Computed values

Within PBE, the (110) surface of Au (space group Fm-3m) (17.2 Å film) is found to have a density of states within about 0.2 eV of the Fermi level of 0.295 states/eV per atom.
CaCuP (space group P63/mmc, no. 194) was studied in r2SCAN, where its density of states within about 0.2 eV of the Fermi level equals 0.099 states/eV per atom.
The (11-20) surface of RuRh (space group R-3m) (8.0 Å film) was studied in revPBE, where its density of states within about 0.2 eV of the Fermi level equals 1.439 states/eV per atom.
Within PBEsol, CaMnSn(100) surface (space group P4/nmm, no. 129) (11.1 Å film) (remark: not the ground state) is found to have a density of states within about 0.2 eV of the Fermi level of 0.833 states/eV per atom, a spin polarisation near the Fermi level of -25.56 % and a largest spin moment on one atom of 3.499 μB.